Simulation summary

BiLa3O6 [#148] was studied in G0W0 from r2SCAN, where its one-shot GW band gap equals 4.45 eV.